| formula | symmetry | method | G_Hill [GPa] | isotropic Young's modulus in the Voigt–Reuss–Hill (VRH) scheme [GPa] | elastic constant C11 [GPa] | elastic constant C12 [GPa] | elastic constant C13 [GPa] | elastic constant C33 [GPa] |
|---|---|---|---|---|---|---|---|---|
| Ta2WMoCo8 | P3m1 | SevenNet-l3i5 (machine-learned potential) | 77.67 | 211.4 | 384.4 | 191.1 | 192.7 | 360.0 |
| FePtNi2 | P4/mmm | EAM (force field) | 57.09 | 155.8 | 231.6 | 175.9 | 174.2 | 216.5 |